DFT results

formula	case	method	transition-state interatomic distance of the S–Ga bond made in the reaction [Å]	transition-state interatomic distance of the H–As bond made in the reaction [Å]	TS bond length of the S–H bond that is cleaved [Å]	lower bound on the size of the imaginary frequency along the reaction coordinate at the TS [cm-1]
clean (111)A surface of GaAs with 2×2 reconstruction	reaction H2S(g) → SH* + H* (dissociative adsorption; SH goes to the Ga atom and H to the As atom) at two bonded surface atoms (bare Ga and bare As), in-plane supercell area 1.66 nm²	r²SCAN+rVV10	2.41	1.69	1.86	733